{"formula": "gaseous Sn(OH)(dmamp)", "case": "name: (1-dimethylamino-2-methyl-2-propoxo)(hydroxo)tin", "xc": "ωB97M-V without VV10//ωB97X-D3(BJ)", "dipole moment [D]": 3.70}
{"formula": "otherwise H-covered Ge(110)", "case": "reaction H2O(g) → OH* + H* (dissociative adsorption) at two bonded surface atoms (bare Ge and bare Ge), 1.36 nm² cell", "xc": "RPBE//r2SCAN+rVV10", "remark": "r2SCAN+rVV10 missed its lab check on barriers", "activation barrier (from the adsorbed state) [eV]": 1.20, "transition-state energy (relative to the separated reactants) [eV]": 0.98, "reverse barrier [eV]": 1.71}
{"formula": "B1 MgO", "case": "Mg-site vacancy, charge +1, spin 3/2, about C2v symmetry, nucleus: O with 5 Mg at 2.05 to 2.09 Å, 3.03 Å from the atom with the most spin, mean of 2 alike", "xc": "r2SCAN on HSE06 geometries", "remark": "HSE06, which gave the structure, may spread the hole too far; in a test radical the isotropic part was over 25% off the all-electron value", "isotropic ¹⁷O hyperfine coupling a [MHz]": -8.46, "axial ¹⁷O hyperfine coupling b (A∥ = a + 2b) [MHz]": -8.04}
{"formula": "rutile SnO2", "sg": "No. 136", "case": "Y substitutional on Sn, lowest-energy structure taken separately for each charge", "xc": "DFT-r2SCAN", "remark": "not checked against measurements", "relaxation volume (charge -1, Fermi level at the valence band top) [Å³]": 10.3, "relaxation volume (charge -1, Fermi level at the conduction band bottom) [Å³]": 1.7, "slope of the formation energy with tensile biaxial strain in the (001) plane (charge -1, Fermi level at the valence band top) [meV/%]": -139, "slope of the formation energy with tensile strain under uniaxial stress along [100] (charge -1, Fermi level at the valence band top) [meV/%]": -28}
{"formula": "gaseous Ba(OtBu)2", "xc": "PBE0-D3(BJ)", "dipole moment [D]": 5.60, "HOMO energy [eV]": -6.25, "calculated HOMO-LUMO gap [eV]": 5.10, "zero-point energy [kJ/mol]": 651.4, "standard entropy at 298 K [J/(mol K)]": 551, "harmonic wavenumber of the strongest infrared band [cm-1]": 3117}
{"formula": "ZnInGaO4", "sg": "No. 160", "case": "Mg substitutional on In, ordered model, q = -1, n_def = 1×10²⁰ cm⁻³, T = 300 K, BTE-RTA without phonon-carrier scattering", "xc": "HSE06 (partly with r2SCAN force constants) + T-matrix and Boltzmann transport", "remark": "the same calculation in r2SCAN missed its lab check on dopants that give free carriers; the defect's scattering is probably a little low; the real, disordered material conducts heat much less well", "phonon frequency (below which 50% of the heat is carried) [THz]": 1.7, "phonon mean free path (below which 50% of the heat is carried) [nm]": 170}
{"formula": "amorphous SiOₓ with x = 1.75", "xc": "HSE06 on r2SCAN+rVV10 cells", "remark": "the glass is a bond-switching model", "calculated gap with tail states [eV]": 5.78}
{"formula": "C49 TiSi2", "case": "structure optimized with r2SCAN, axes chosen so that b > c > a", "xc": "LAK + Boltzmann transport with a constant mean free path", "remark": "the same calculation in r2SCAN missed its lab check; a component's sign depends on the scattering that is assumed; so anisotropic that a polycrystal's value can lie far from the mean", "ordinary weak-field Hall coefficient at 295 K (negative if electron-like) (field along a) [×10⁻¹⁰ m³/C]": -8.36, "ordinary weak-field Hall coefficient at 295 K (negative if electron-like) (field along b) [×10⁻¹⁰ m³/C]": 0.441, "ordinary weak-field Hall coefficient at 295 K (negative if electron-like) (field along c) [×10⁻¹⁰ m³/C]": -2.01, "ordinary weak-field Hall coefficient at 295 K (negative if electron-like) (averaged over directions) [×10⁻¹⁰ m³/C]": -3.31}
{"formula": "fcc Rh Σ7 (321)[-111] symmetrical tilt boundary containing N", "case": "areal solute density 1/0.81 nm⁻²", "xc": "DFT-r2SCAN", "remark": "this method missed its lab check", "segregation energy from an interstitial site in bulk Rh (negative if bound) (most stable site) [eV]": -0.95}
{"formula": "interstitial H near the interface of SiO2 on Si(111)", "case": "9.0 Å into the Si from interface 2, bonded to 2 Si at charge +1, bonded to 1 Si at charge -1, Fermi level at the VBM of Si, against H2 molecules", "xc": "HISS", "remark": "one site in one model; not checked against measurements", "formation energy (charge +1) [eV]": 0.70, "formation energy (charge 0) [eV]": 1.94, "formation energy (charge -1) [eV]": 2.86}
{"formula": "W(110) + (2×1)-O(3-fold hollow) at θ = 1/2", "case": "reaction MoF6 → MoF5* + F*, 1.13 nm² supercell", "xc": "RPBE//r2SCAN+rVV10", "remark": "r2SCAN+rVV10 missed its lab check on barriers; includes a rearrangement of the surface", "activation barrier (from the adsorbed state) [eV]": 0.18}
{"formula": "monoclinic ZrO2", "case": "C substitutional on O next to a C substitutional on O, charge -2, on the O site with 4 Zr at 2.15 to 2.27 Å and the O site with 3 Zr at 2.05 to 2.16 Å, atom: Zr with 5 O at 2.04 to 2.51 Å and 2 C at 2.13 to 2.19 Å, 2.1 Å from the defect", "xc": "PBEsol ΔSCF on r2SCAN geometries", "remark": "such values missed their lab check, which had only other elements; less sure, as charge may have moved towards the hole", "core-level Zr 3d binding-energy shift (relative to the perfect crystal) [eV]": -2.00}
{"formula": "HF adsorbed on bare zinc-blende ZnS(110)", "case": "molecularly adsorbed at 0.82 per nm²", "xc": "r2SCAN+rVV10", "remark": "this method missed its lab check", "adsorption energy (negative if bound) [eV]": -0.64}
{"formula": "the reaction CH2NH* → CH2N* + H* on Al/Ni-terminated NiAl(110)", "xc": "r2SCAN+rVV10//rev-vdW-DF2", "remark": "not checked against measurements", "reaction energy (each species adsorbed separately) [eV]": -0.43}
{"formula": "fluorinated β-Ga2O3(010), θ(F) = 11.6 nm⁻²", "case": "ligand transfer F* + SiHCl(CH3)2 → H* + SiFCl(CH3)2, which hands H to a top Ga atom (originally bonded to 3 F and 2 O), 1.37 nm² surface cell", "xc": "RPBE//r2SCAN+rVV10", "remark": "not checked against measurements; the surface is metastable, as it has a lower form", "adsorption energy before reaction (negative if bound) [eV]": -0.03, "reaction energy (from the separated reactants to the separated products) [eV]": -0.69, "reaction energy (from the separated reactants to the adsorbed products, before desorption) [eV]": -0.70, "desorption energy of the gaseous product [eV]": 0.01}
{"formula": "near-interface O vacancy in Al2O3/GaN(0001)", "case": "3.6 Å into amorphous Al2O3 from interface 1 (Ga face, (0001), of GaN), site bonded to 3 Al", "xc": "HISS", "remark": "one site in one model; a lower structure may be missing; the same calculation in HSE06 missed its lab check", "transition level above valence band of GaN (+2/0) [eV]": 3.22}